Simulation summary

## C20H12ClFO2S (P-1)
r2SCAN+rVV10 results
electron band mass: 4.80 mₑ

## Sr2LaWO6 (P-1)
r2SCAN+U results
magnetization M: 0.00 μB per atom

## V2Ni9As (P4/mmm)
r²SCAN results
abs. cross section per particle volume (small sphere in water, 400–700 nm): 9.7 μm²/μm³
abs. cross section per particle volume (small sphere in water, 700–1350 nm): 2.7 μm²/μm³

## Ca2Ge2Bi (Cmmm)
r2SCAN+rVV10 results
perceptual lightness L*: 69
CIELAB red-green coordinate a*: -2
CIELAB b*: -9
C*: 9